{"formula": "Rb3NaOs2O8", "sg": "P-3m1", "xc": "r²SCAN", "average spin moment per Os atom including induced moments [μB]": 2}
{"formula": "RbFe(SeO4)2", "sg": "P321, No. 150", "xc": "r2SCAN+U", "average spin moment per Fe atom including induced moments [μB]": 5}
{"formula": "Co2MoAl", "sg": "P4/mmm, No. 123", "xc": "r²SCAN", "remark": "With all its spins parallel, the crystal lies 69 meV per spin above this order in r2SCAN, which is far less than in the model. So its spins don't follow the model, and none of these values can be relied on", "average spin moment per Co atom including induced moments [μB]": 0.99}
{"formula": "BaLa2NiO5", "sg": "Immm, No. 71", "xc": "r²SCAN", "average spin moment per Ni atom including induced moments [μB]": 1.91}
{"formula": "TlBa2FeO5", "sg": "Cmc21, No. 36", "xc": "r²SCAN", "average spin moment per Fe atom including induced moments [μB]": 4.84}
{"formula": "Pd2RuO6", "sg": "P42/mnm, No. 136", "xc": "r²SCAN", "average spin moment per Ru atom including induced moments [μB]": 1.92}
{"formula": "KOs2O6", "sg": "Fd-3m, No. 227", "xc": "r²SCAN", "remark": "With all its spins parallel, the crystal lies 57 meV per spin above this order in r2SCAN, which is far less than in the model. So its spins don't follow the model, and none of these values can be relied on", "average spin moment per Os atom including induced moments [μB]": 1.33}
{"formula": "elpasolite-type (NH4)2NaFeF6", "xc": "r2SCAN+U", "average spin moment per Fe atom including induced moments [μB]": 5}